{"compound": "otherwise H-passivated Si(110) surface", "system": "reaction SiH2CH3* + H* → SiH2* + CH4(g) (elimination from an adsorbed fragment; the group's CH3 leaves with the other site's H) at two bonded surface atoms (Ge-SiH2CH3 and Ge-H), periodic cell with a 1.25 nm² cross section", "method": "HSE06-D3(BJ)//r²SCAN+rVV10", "remark": "its k-points omit Γ, so the gap may be too wide", "computed thin-slab band gap including surface states before the reaction [eV]": 2.48, "energy of the slab's highest occupied state with respect to vacuum prior to reaction [eV]": -5.35, "slab LUMO energy relative to vacuum before the reaction step [eV]": -2.87, "computed transition-state bandgap of the thin slab with surface states included [eV]": 2.32}
{"compound": "one Ru atom on suspended single-layer 1H-MoSe2 with two vertically aligned Se vacancies, one per face", "system": "adsorption geometry, 79-atom sheet under periodic boundary conditions", "method": "r²SCAN+rVV10", "E_HOMO vs. vacuum level on the side with the atom [eV]": -4.97, "lowest unoccupied molecular orbital (LUMO) energy with respect to the vacuum on the atom's side of the sheet [eV]": -4.30}
{"compound": "O dangling bond (backed by one Ge) near the interface of GeO2 on Ge(001)", "system": "5.0 Å into the a-GeO2 from interface 2", "method": "HSE06 hybrid DFT", "remark": "one site in one model", "total spin moment in charge state -1 [μB]": 0.00, "length of the shortest bond formed by the O atom, with Ge, charge state -1 [Å]": 1.652, "IAO charge of the O atom, charge state -1 [e]": -0.94}
{"compound": "hydroxylated hexagonal La2O3(0001), with 10.0 OH per nm²", "system": "reaction O-H* + O-Hf(NEtMe)3* → (O)2Hf(NEtMe)2* + HNEtMe (later ligand exchange; following O-H* + Hf(NEtMe)4 → O-Hf(NEtMe)3* + HNEtMe; the grafted Hf is bonded to one O and one OH of the surface), 1.20 nm² cell", "method": "RPBE//r²SCAN+rVV10", "remark": "not checked against measurements", "energy change of reaction, final state = separated products [eV]": -0.90, "reaction energy to separated products at the most favourable site found [eV]": -0.83, "E_rxn, adsorbed final state, no desorption [eV]": -0.35, "energy of desorption of the gaseous product [eV]": -0.54}
{"compound": "Si(100)-(2×1), with one H on each dimer atom", "system": "C atom (in C4H10AlO; bonded to 3 H and C; one of 2 alike) of the adsorbed product of the step Si-H* + AlMe2(OiPr) → Si-AlMe(OiPr)* + CH4, coverage 0.85 per nm²", "method": "r²SCAN ΔSCF on r²SCAN+rVV10 geometries", "remark": "its lab check passed, but had no case like this; the product may have lower forms", "BE(C 1s) relative to E_vac of the surface prior to adsorption (single-line experimental calibration) [eV]": 289.30}
{"compound": "AlHCl2 on Ir(111)", "method": "detailed balance with unit sticking on rev-vdW-DF2", "remark": "this method missed its lab check on binding energies; a bond is so stretched that an adsorbate may be little more than its pieces", "log10 of the desorption rate constant in s⁻¹ at 200 °C": -15.0, "log10 of the desorption rate constant in s⁻¹ at 300 °C": -9.5, "log10 of the desorption rate constant in s⁻¹ at 400 °C": -5.6}
{"compound": "gaseous TeBr(NH2)", "system": "name: amidobromotellurium", "method": "ωB97X-D3(BJ)", "Te–Br interatomic distance [Å]": 2.493, "Te–N interatomic distance [Å]": 1.971, "Br–Te–N angle [deg]": 102}
{"compound": "bare Ru(0001) surface", "system": "reaction [C2H3O2]* + Ru(dmpd)2 → dmpd* + [C2H3O2]Ru(dmpd)* (Ru(dmpd)2 = bis(2,4-dimethylpentadienyl)ruthenium) at a full inhibitor layer of acetic acid (bound by AcOH → C2H3O2* + ½ H2; 7.6 per nm²), lateral cell area: 1.57 nm²", "method": "optB88-vdW//r²SCAN+rVV10", "remark": "not checked against measurements; a surface atom is drawn up, over an unknown barrier; from a constrained structure, not a true saddle; its electronic state is in doubt", "ΔE‡ relative to the separated reactants [eV]": 7.48, "E_a from the adsorbed state [eV]": 8.14}
{"compound": "cubic boron monoarsenide", "system": "Sb-on-As substitution", "method": "DD-RSH-CAM", "only stable charge state q [e]": 0.00}
{"compound": "gas-phase dissociation Nb(NtBu)(OH) → Nb(NtBu) + OH", "method": "B2GP-PLYP-D3(BJ)//ωB97X-D3(BJ)", "remark": "not checked against measurements; a ground state's spin is unsure", "BDE at 0 K [eV]": 4.89}
{"compound": "bare Mo(110) surface", "system": "MoOCl4 adsorbed on a full inhibitor layer of bis(dimethylamino)dimethylsilane (bound by SiMe2(NMe2)2 → SiC6H17N2* + ½ H2; 2.0 per nm²), less one molecule per cell,, 1.54 nm² supercell, gas pressure 10 Pa", "method": "transition-state theory on optB88-vdW//r²SCAN+rVV10", "remark": "not checked against measurements; with estimated vibrations", "base-10 logarithm of the equilibrium fractional coverage of the intact adsorbate at 400 °C, without reactions": 0.0}
{"compound": "boron–zirconium neutral-atom pair in isolation", "system": "lowest-energy electronic solution found, vs. two non-interacting atoms", "method": "scalar-relativistic r²SCAN", "remark": "not checked against measurements", "V(r = 0.125 Å) [eV]": 9355.2, "V(r = 0.15 Å) [eV]": 6753.0, "V(r = 0.2 Å) [eV]": 3930.2, "V(r = 0.25 Å) [eV]": 2550.2, "V(r = 0.3 Å) [eV]": 1736.4, "V(r = 0.35 Å) [eV]": 1200.8}
{"compound": "an isolated pair of neutral Sn and Cs atoms", "system": "lowest electronic state found, head-on collision, by centre-of-mass energy", "method": "scalar-relativistic MP2", "remark": "not checked against measurements", "classical turning point at 1000 eV [Å]": 0.745, "classical turning point at 3000 eV [Å]": 0.535}
{"compound": "corundum (aluminium oxide)", "system": "C interstitial, total magnetization (μB): 0 for q = +2, 1 for q = +1, metastable minimum for q = +2", "method": "HISS", "remark": "the same atoms are lower as another defect; one charge is never the lowest (negative U); such values missed their lab check", "structural relaxation energy of the q = +2 state from the atomic positions of the q = +1 state [eV]": 2.06, "mean number of phonons emitted (Huang–Rhys factor) on relaxing in charge state +2 from the charge +1 geometry": 24, "1D effective phonon energy ħΩ, charge +2, +2/+1 CCD [meV]": 83, "1D effective phonon energy ħΩ, charge +1, +2/+1 CCD [meV]": 59}
{"compound": "Ru(EtCp)2 adsorbed on bare NiAl(110)", "system": "molecularly adsorbed at 1.08 per nm²", "method": "rev-vdW-DF2", "remark": "the same calculation in r2SCAN+rVV10 missed its lab check", "binding energy to the surface (negative if bound) [eV]": -0.88}
{"compound": "vacancy-compensated Mg-doped Pca2₁ ZrO2, Mg on 3.12% of cation sites and vacancies on 1.56% of O sites", "system": "zero stress, single Zr31MgO63 SQS, single domain, axis 1 ∥ long axis, axis 3 ∥ P (fluorite reference)", "method": "r²SCAN+rVV10", "remark": "not checked against measurements", "piezoelectric charge coefficient (d33) [pm/V]": -2.2, "piezoelectric charge coefficient (d31) [pm/V]": -2.2, "piezoelectric charge coefficient (d32) [pm/V]": -3.4, "piezoelectric charge coefficient (d15) [pm/V]": -3.0, "piezoelectric charge coefficient (d24) [pm/V]": 8.8, "effective d33,f of a film clamped by its substrate, along c [pm/V]": -3.95}
{"compound": "low-density non-crystalline InGaZnO4 (mass density 5.24 g/cm³)", "system": "In atom (bonded to 6 O at 2.09 to 2.24 Å), defect-free, melt-quenched sample 6", "method": "r²SCAN with semicore states", "remark": "such values missed their lab check, which had only other elements; a learned potential made the glass", "nuclear quadrupole interaction constant C_Q(¹¹⁵In) [MHz]": 138}
{"compound": "amorphous ternary oxide containing indium and gallium in a mole ratio of 1 to 1", "system": "In atom (neighbours O at 2.06, 2.11, 2.20, 2.23 and 2.43 Å; nearest metal Ga at 3.08 Å; 2.0 Å from the defect) at an O vacancy (charge +1; the missing O was bonded to 2 In and 1 Ga; nearest metals In at 1.9 Å, In at 2.0 Å, Ga at 2.3 Å, Ga at 3.6 Å and Ga at 3.6 Å)", "method": "HSE06 on r²SCAN geometries", "remark": "a learned potential made the glass; this form is never the stable one in HSE06", "l = 0 component of the spin population in the atom's PAW augmentation sphere [electrons]": 0.036, "p-orbital spin population in the atom's PAW sphere [electrons]": 0.031, "d component of the site-projected spin magnetisation (PAW sphere) [electrons]": 0.008}
{"compound": "alpha-quartz SiO2", "space_group": "P3221", "system": "Cr on Si's site, charge +1, spin 1/2, about C2 symmetry, nucleus: O with 2 Si at 1.60 to 1.62 Å, 3.98 Å from the atom with the most spin, mean of 2 alike", "method": "DD-PBE0 on HSE06 geometries", "a_iso(¹⁷O) [MHz]": -0.28, "anisotropic part b of the ¹⁷O hyperfine interaction (A∥ = a_iso + 2b) [MHz]": 0.28, "¹⁷O C_Q [MHz]": -5.47, "net spin within the atom's Voronoi cell [electrons]": -0.001}
{"compound": "carbon", "space_group": "Fd-3m", "system": "Fe at a substitutional site, spin magnetic moments of 1 and 0 μB in charge states +1 and 0, respectively", "method": "r2SCAN meta-GGA", "remark": "one charge would lose its carrier to a band; such values missed their lab check", "structural relaxation energy of the q = +1 state from the atomic positions of the q = 0 state [eV]": 0.06, "mean number of phonons emitted (Huang–Rhys factor) on relaxing in charge state +1 from the charge 0 geometry": 0.56, "1D effective phonon energy ħΩ, charge +1, +1/0 CCD [meV]": 115, "structural relaxation energy of the q = 0 state from the atomic positions of the q = +1 state [eV]": 0.07, "mean number of phonons emitted (Huang–Rhys factor) on relaxing in charge state 0 from the charge +1 geometry": 0.56, "1D effective phonon energy ħΩ, charge 0, +1/0 CCD [meV]": 119}
{"compound": "polar Pca2₁ ZrO2 with cation-site Sc and anion-site F fractions of 12.5% and 6.25% respectively", "system": "stress-free, Zr28Sc4O60F4 SQS supercell, one configuration", "method": "r²SCAN+rVV10", "remark": "not checked against measurements", "ε_∞ (mean)": 4.87}
{"compound": "diamond-cubic germanium", "space_group": "Fd-3m", "system": "Mn interstitial, spin magnetic moments of 5 and 4 μB in charge states +2 and +1, respectively", "method": "r²SCAN + one-dimensional multiphonon theory with HSE06 coupling", "remark": "the carrier changes its orbital on the way; other routes probably dominate; such values missed their lab check badly, and real capture can be far faster", "hole-capture cross section of the +1 charge state at 300 K, direct multiphonon process [cm²]": 3.2e-16}
{"compound": "one V atom on free-standing pristine monolayer GaS", "method": "RPBE on r²SCAN+rVV10 geometries", "remark": "not checked against measurements; a trap on the path costs more to leave; assumes that the spin changes freely", "E_b for penetration through the sheet, from the landing site [eV]": 1.00}
{"compound": "insertion reaction HfCl4 + SiF2 → Hf(SiClF2)Cl3 in the gas phase", "method": "PW6B95-D3(BJ) on a saddle from the learned potential OrbMol-v2", "remark": "not checked against measurements; DFT didn't confirm this saddle", "saddle-point electronic energy relative to the reactant asymptote on the singlet PES (step 2 of 2) [kJ mol⁻¹]": -32.7}
{"compound": "β-Si3N4(0001) with 6.0 OH and 6.0 NH per nm²", "system": "reaction Mo(CO)6 → Mo(CO)5* + CO, 1.50 nm² cell, gas at 10 Pa", "method": "transition-state theory on r²SCAN+rVV10", "remark": "this method missed its lab check on sticking probabilities; the slab has a lower form", "Arrhenius parameter E_a for the rate constant from the adsorbed state at 250 °C [eV]": 1.49, "log10 of the prefactor of the reaction from the adsorbed state in s⁻¹ at 250 °C": 13.2, "log10 of the first-order rate constant for reaction of the adsorbed species, in s⁻¹, at 250 °C": -1.2, "log10 of the backward rate constant (s⁻¹) at 250 °C": 8.1, "decadic logarithm of the reaction probability per incident molecule at 250 °C": -13.1}
{"compound": "manganese–nickel neutral-atom pair in isolation", "system": "lowest electronic state found, classical scattering, repulsive part of the potential, Mn projectile on a stationary Ni target, lab-frame energy", "method": "scalar-relativistic r²SCAN", "remark": "not checked against measurements", "nuclear stopping cross section per target atom at a projectile energy of 194 eV [eV Å²]": 296, "nuclear stopping cross section per target atom at a projectile energy of 581 eV [eV Å²]": 554, "nuclear stopping cross section per target atom at a projectile energy of 1936 eV [eV Å²]": 1000, "nuclear stopping cross section per target atom at a projectile energy of 5808 eV [eV Å²]": 1600}
{"compound": "amorphous In-Ga-Zn oxide (In:Ga:Zn = 1:2:1)", "system": "O atom (bonded to 2 In, 1 Ga and 1 Zn at 1.99 to 2.22 Å), defect-free, quenched sample 4", "method": "r²SCAN with semicore states", "remark": "such values missed their lab check; a learned potential made the glass", "¹⁷O quadrupolar coupling constant C_Q [MHz]": -2.00}
{"compound": "NiSi2", "space_group": "Fm-3m", "system": "Zn on Ni's site", "method": "RPBE", "remark": "not checked against measurements", "relaxation volume [Å^3]": 12.1, "strain derivative of the formation energy under tensile biaxial strain in the (001) plane [meV/%]": -60, "strain coefficient of the formation energy for uniaxial stress along [100], tension positive [meV/%]": -18}
{"compound": "rutile TiO2 with 1 Ba for Ti and 2 F for O in 8 formula units", "system": "lowest arrangement found, stress-free, space group Imm2, the ideal rutile cell's axes a ≤ b, single domain at 0 K and fixed strain", "method": "r²SCAN+rVV10 with PBEsol's Born charges and ε∞", "remark": "this method missed its lab check; the rutile cell is partly reconstructed; undoped rutile TiO2 comes out much too soft", "minimum eigenvalue of the total (electronic + ionic) dielectric tensor": 13.1, "intermediate principal value of the static permittivity tensor": 28.3, "max. principal static k-value": 50.9}
{"compound": "gas-phase reaction [CaF2]2 → 2 CaF2", "method": "a collision-limit estimate on ωB97M(2)//PBE0-D3(BJ)", "remark": "not checked against measurements", "log10 k_∞ (s⁻¹), upper bound, 200 °C": -11.5, "log10 k_∞ (s⁻¹), upper bound, 300 °C": -6.3, "log10 k_∞ (s⁻¹), upper bound, 400 °C": -2.7}
{"compound": "Be-substituted rocksalt MgO (1 Be_Mg per 16-f.u. cell)", "system": "(111) film clamped to the lattice of VN, space group Cm, pseudocubic axes a ≤ b ≤ c", "method": "r²SCAN+rVV10", "remark": "not checked against measurements; includes local shifts around the defects", "avg. Mg polar shift ∥ a [Å]": 0.015, "mean Mg polar displacement along the b axis [Å]": 0.015, "average Mg polar off-centering along c [Å]": 0.015, "P_ion (formal charges) [μC/cm2]": 10.5}
{"compound": "amorphous oxide with a metal composition of In:Ga:Zn = 3:2:1", "system": "In atom (neighbours O at 2.10, 2.11, 2.12, 2.14 and 2.23 Å; nearest metal Ga at 3.05 Å; 2.47 Å from the defect) at interstitial H (charge 0; as H on metal; nearest metals Ga at 1.9 Å, In at 2.4 Å, In at 2.5 Å, In at 2.6 Å and Ga at 2.9 Å)", "method": "HSE06 on r²SCAN geometries", "remark": "a learned potential made the glass; this method's Ga and In couplings were 30 to 70% too small in two measured radicals; the isotropic part lacks core polarization; this form is never the stable one in HSE06", "Fermi contact term for ¹¹⁵In [MHz]": -133, "¹¹⁵In HFCC (smallest-magnitude principal component) [MHz]": -131, "principal ¹¹⁵In hyperfine coupling constant of intermediate magnitude [MHz]": -133, "¹¹⁵In A-tensor principal value (largest by absolute value) [MHz]": -135}